DFT results

Na4MnSc3Te8 [R-3m] by HSE06 -> calculated band-gap energy 0.00 eV
Fr4HfTe4 [I-42m] by HSE06 -> calculated band-gap energy 3.01 eV
MgSc2O4 [Fd-3m] by GW (G₀W₀@r2SCAN) -> calculated band-gap energy 6.81 eV
PuSbO5 [C2/c] by HSE06 -> calculated band-gap energy 3.13 eV
CsNa2SbBr6 [R3] by r2SCAN+rVV10 -> calculated band-gap energy 3.42 eV
calcium thiogallate [P21/c] by HSE06 -> calculated band-gap energy 3.53 eV [experimental value: CaGa2S4 (orthorhombic, Fddd): band gap 4.2 eV]
Rb2Cd2InCl7 [I4/mmm] by HSE06 -> calculated band-gap energy 3.56 eV
TiNi3Zn2 [P4/mmm] by r²SCAN -> calculated band-gap energy 0.00 eV
La6CTe5 [C2/m] by HSE06 -> calculated band-gap energy 0.00 eV
ZrPd5Sn [P4/mmm] by HSE06 -> calculated band-gap energy 0.00 eV
SrAlSi5O2N7 [P1] by HSE06 -> calculated band-gap energy 4.75 eV
Ba2Cu3O6 [P2/m] by r²SCAN -> calculated band-gap energy 0.16 eV
Fr2MoBr6 [Fm-3m] by HSE06 -> calculated band-gap energy 1.28 eV
C10H14F3NO3S [P21] by HSE06 -> calculated band-gap energy 4.04 eV
Pt2SnGe [Pmmn] by HSE06 -> calculated band-gap energy 0.00 eV
LaRhGa11 [C2/m] by r²SCAN -> calculated band-gap energy 0.00 eV
Sr2PdAlO6 [I4/m] by HSE06 -> calculated band-gap energy 0.00 eV
Ra2SiPo2S2 [P21/m] by r2SCAN+rVV10 -> calculated band-gap energy 1.43 eV
C8H12N2O6 [P21/c] by HSE06 -> calculated band-gap energy 5.13 eV
Na2MoS4 [P21/m] by HSE06 -> calculated band-gap energy 1.95 eV
MnInF3 [Pm-3m] by HSE06 -> calculated band-gap energy 3.94 eV
indium formate [P63] by HSE06 -> calculated band-gap energy 6.80 eV
CoCrF5 [Immm] by r2SCAN+U -> calculated band-gap energy 3.54 eV
TlInMo2O8 [Pnma] by HSE06 -> calculated band-gap energy 4.89 eV
ZrTa2NbB4 [Pmm2] by r²SCAN -> calculated band-gap energy 0.00 eV
La2NiScS5 [Cmc21] by HSE06 -> calculated band-gap energy 0.21 eV
CsTm(SeO3)Cl2 [P21/c] by HSE06 (remark: 4f levels left out) -> calculated band-gap energy 5.98 eV
Tl2U3NpO12 [R-3m] by HSE06 -> calculated band-gap energy 2.71 eV
Mn3S4 [P-1] by HSE06 -> calculated band-gap energy 0.77 eV
KHgIBr2 [P21/m] by HSE06 -> calculated band-gap energy 3.01 eV
zincalstibite (Zn2AlSb(OH)12) by HSE06 -> calculated band-gap energy 4.80 eV
BaYbFe4O7 [P21] by HSE06 -> calculated band-gap energy 2.15 eV